First-principles data

When the (110) Mn3Pd5 surface [No. 65] (terminated by a half-occupied layer of MnPd, with Pd beneath) is calculated with DFT-r2SCAN, the on-site magnetic moment μ of the outermost Mn atoms is 4.26 μB.